First-principles data

transition-state theory on rev-vdW-DF2//r2SCAN+rVV10 predicts that the reaction O-SiMe2(NMe2)* + O3 → O-SiMe(NMe2)(CH2-OOOH)* (oxidant's insertion; following O-H* + SiMe2(NMe2)2 → O-SiMe2(NMe2)* + HNMe2; the grafted Si is bonded to one O of the surface) on hydroxylated (101) surface of α-cristobalite SiO2, 4.9 OH nm⁻², all single silanols (1.63 nm² simulation cell) (remark: not checked against measurements; one determinant describes ozone poorly) has a log10 of the reaction rate per free site in s⁻¹ from the gas at 1 Torr and 100 °C of -4.7, a log10 of the reaction rate per free site in s⁻¹ from the gas at 1 Torr and 200 °C of -3.2, a log10 of the reaction rate per free site in s⁻¹ from the gas at 1 Torr and 300 °C of -2.2 and a log10 of the reaction rate per free site in s⁻¹ from the gas at 1 Torr and 400 °C of -1.5.

transition-state theory on r2SCAN+rVV10 gives the etch step (*Si)2(*SiH)SiBr + H2O(g) → (*Si)2SiBr(OH) + *SiH2 (H2O breaking the Si-Si dimer bond) on H-terminated Si(100)-(2×1) (one H per dimer atom) (lateral cell size: 1.18 nm²) (remark: this method missed its lab check on barriers) a log10 of the reaction rate per free site in s⁻¹ from the gas phase at 1 Torr and 25 °C of -17.5, a log10 of the reaction rate per free site in s⁻¹ from the gas phase at 1 Torr and 250 °C of -9.1, a log10 of the reaction rate per free site in s⁻¹ from the gas phase at 1 Torr and 600 °C of -4.4, a base-10 logarithm of the first-order rate constant in s⁻¹ for reaction of the adsorbed reactant at 25 °C of -12.4, a base-10 logarithm of the first-order rate constant in s⁻¹ for reaction of the adsorbed reactant at 250 °C of -2.2 and a base-10 logarithm of the first-order rate constant in s⁻¹ for reaction of the adsorbed reactant at 600 °C of 3.1.